Al$_{3}$BN$_{2}$P$_{2}$ (P-4m2), +2.4% biaxial strain in the (001) plane
functional: DFT (r2SCAN)
remark: without LO-TO splitting
highest zone-center phonon: 705 cm⁻¹

SrLiZn (P4/nmm), on the lattice of SrMgZn
functional: DFT (PBEsol)
remark: without LO-TO splitting
highest zone-center phonon: 281 cm⁻¹

In5As4Sb (R3m)
functional: SevenNet-0 (machine-learned potential)
remark: without LO-TO splitting
highest zone-center phonon: 193 cm⁻¹

Heusler TiRu2Ga (Fm-3m)
functional: DFT-LDA
remark: without LO-TO splitting
highest zone-center phonon: 225 cm⁻¹

Cu3Sn2Pb (R32), on the lattice of Ir3Sn2Pb
functional: DFT (PBEsol)
remark: without LO-TO splitting
highest zone-center phonon: 174 cm⁻¹

KTaO$_{2}$ (P6$_{3}$/mmc)
functional: DFT (PBEsol)
remark: without LO-TO splitting
highest zone-center phonon: 638 cm⁻¹

ordered AgScSe$_{0.5}$S$_{0.5}$Te (P1), on the lattice of Ag2In2SeSTe2
functional: DFT (PBEsol)
remark: without LO-TO splitting
highest zone-center phonon: 333 cm⁻¹

ordered Ba$_{0.5}$Sr$_{0.5}$ScSe$_{3}$ (Cm), on the lattice of BaSrSc2Te6
functional: DFT (r2SCAN)
remark: without LO-TO splitting
highest zone-center phonon: 264 cm⁻¹